| Crystal | System | Theory | Remark | Result |
|---|---|---|---|---|
| Sb-substituted Si3Ge (P-4m2, 6.25% of Ge atoms replaced, dopant density 7.5×10²⁰ cm⁻³) | ordered alloy supercell, periodic charge-neutral doping, pristine r2SCAN lattice constants, SOC not included | TASK on r2SCAN geometries | not checked against measurements | calculated intrinsic band gap of the host material 0.757 eV |
| 2H-MoSe2:Re (P63/mmc, 12.5% Mo-site substitution, [Re] = 2.0×10²¹ cm⁻³) | bulk layered material, ordered neutral dopants, lattice constants fixed at pristine r2SCAN+rVV10 values, SOC neglected | r2SCAN on r2SCAN+rVV10 geometries | not checked against measurements | calculated intrinsic band gap of the host material 0.998 eV |
| 4H-SiC (P63mc) with N on 2.08% of the Si sites (1.0×10²¹ cm⁻³) | periodic array of neutral dopants, site beside 4 C (hexagonal), at the undoped r2SCAN lattice, site symmetry 3m, no spin-orbit coupling | r2SCAN | not checked against measurements | calculated intrinsic band gap of the host material 2.605 eV |
| Si (Fd-3m) with Pb on 1.56% of the Si sites (7.7×10²⁰ cm⁻³) | periodic array of neutral dopants, at the undoped r2SCAN lattice, no spin-orbit coupling | LAK on r2SCAN geometries | not checked against measurements | calculated intrinsic band gap of the host material 1.137 eV; calculated HOMO–LUMO gap of the doped supercell over the sampled k-points 1.048 eV |
| F-43m SiGe with [Tl_Si] = 1.5×10²¹ cm⁻³ (6.25% of Si sites) | ordered alloy supercell, periodic charge-neutral doping, pristine r2SCAN lattice constants, SOC not included | r2SCAN | not checked against measurements | calculated intrinsic band gap of the host material 0.774 eV |
| InGaZnO4:Sc (R3m, 25% substitution on the Zn site, [Sc] = 3.1×10²¹ cm⁻³) | Ga and Zn ordered into separate layers, periodic impurities in the neutral charge state, lattice vectors from r2SCAN before doping, SOC off | r2SCAN | not checked against measurements | calculated intrinsic band gap of the host material 1.748 eV |
| Fd-3m Ge_(1−x)Si_x with x = 0.781% (3.4×10²⁰ substitutional Si atoms per cm³) | neutral dopants in a periodic supercell, undoped r2SCAN lattice parameters, without SOC, CBM taken at L | HSE06 on r2SCAN geometries | not checked against measurements; the band edge that is followed isn't the host's outermost in this method | calculated intrinsic band gap of the host material 0.736 eV |
| 4H-SiC (P63mc) with Te on 6.25% of the C sites (3.0×10²¹ cm⁻³) | periodic array of neutral dopants, site beside 4 Si (hexagonal), at the undoped r2SCAN lattice, site symmetry 3m, no spin-orbit coupling | HSE06 on r2SCAN geometries | not checked against measurements | calculated intrinsic band gap of the host material 3.137 eV |
| β-Ga2O3 (C2/m) with S on 5.56% of the O sites (3.2×10²¹ cm⁻³) | periodic array of neutral dopants, site beside 3 Ga (1 of them tetrahedral), at the undoped r2SCAN lattice, no spin-orbit coupling | TASK on r2SCAN geometries | not checked against measurements | calculated intrinsic band gap of the host material 4.060 eV; calculated HOMO–LUMO gap of the doped supercell over the sampled k-points 3.503 eV |
| 3C-SiC (space group F-43m) with 0.926% of the C atoms replaced by Al (4.5×10²⁰ cm⁻³) | periodic dopants in charge state q = 0, undoped lattice parameters from r2SCAN, w/o SOC | r2SCAN | not checked against measurements | calculated intrinsic band gap of the host material 1.720 eV |
| hexagonal SiC (4H, P6₃mc) with 1.3×10²¹ B atoms/cm³ occupying 2.78% of the C positions | neutral impurity under periodic boundary conditions, cubic-like (k) site surrounded by 4 Si, site-symmetry group 3m, cell held at the undoped r2SCAN lattice, without spin-orbit coupling | HSE06 on r2SCAN geometries | not checked against measurements | calculated intrinsic band gap of the host material 3.137 eV |
| Mo-site-doped 2H-MoSe2 (P63/mmc) with an atomic ratio Re/(Mo + Re) of 2% (3.2×10²⁰ cm⁻³) | bulk layered material, ordered neutral dopants, lattice constants fixed at pristine r2SCAN+rVV10 values, SOC neglected | r2SCAN on r2SCAN+rVV10 geometries | not checked against measurements | calculated intrinsic band gap of the host material 0.998 eV |